First-principles data

Formula, Space group, Theory, Direct-transition absorption onset at α = 1 × 10⁴ cm⁻¹ [eV], Computed excess of the optical onset over the energy gap [eV], Direct-transition absorption onset at α = 10 × 10⁴ cm⁻¹ [eV], Absorption coefficient at 589 nm from direct transitions [per μm], Ideal solar cell efficiency for a 0.5 μm thick absorber with direct absorption only [%]
AgTa2F12, #2, r²SCAN+rVV10 shifted to the HSE06 gap, 3.25, 0.04, 4.85, 0.00, 0.4
(NO2)2(S3O10), #9, r²SCAN+rVV10 shifted to the HSE06 gap, 4.14, 0.11, 5.26, 0.00, 0.0
K2Na3P3O10, #15, r²SCAN shifted to the HSE06 gap, 7.80, 1.49, 8.64, 0.00, 0.0
RbMn2Cl5, Cmcm, r²SCAN+U+rVV10 shifted to the HSE06 gap, 5.37, 0.25, 6.08, 0.00, 0.0